AlGa5As6 (space group Cm) by HSE06@PBE => computed band gap 1.06 eV
rhombohedral As2Ga5P3 (space group R3m), gallium-site silicon (SiGa) (site 2 of 5), 1 out of 15 by PBE => unit-cell edge length a 3.973 Å, lattice parameter c 48.21 Å, avg. dopant–NN distance (4 neighbors) 2.365 Å, volumetric strain based on volume per atom 0.089 %
(001)-oriented orthorhombic BNi surface (space group Cmcm), 7.4-Å-thick slab by PBE => work function Φ 5.06 eV
rhombohedral AlO3Y (space group R-3c) by PBE => E_f -3.28 eV atom⁻¹; vs experiment: AlO3Y (perovskite, Pnma): formation enthalpy = -1813.4 kJ/mol (298 K)
orthorhombic NbO8Sc2Ta (space group Immm) by PBE (remark: doubtful: it includes the strain energy of another functional's geometry) => E_f -3.05 eV atom⁻¹
(11-20)-oriented trigonal Al2AsGaP2 surface (space group P3m1), 5.9-Å-thick slab by HSE06@PBE => ionization potential (IP) 5.92 eV
orthorhombic Cu2Ni (space group Immm), neutral vacancy on the copper sublattice (VCu), 27-atom simulation cell, Cu-rich chemical potentials by r2SCAN => energy of formation 1.51 eV
Hf2ZrTiN4 (space group C2/m), (010) surface, 4.7 Å film by r2SCAN => average nearest-neighbor distance 2.071 Å, film thickness (nucleus to nucleus) 3.244 Å, shortest interatomic distance 1.899 Å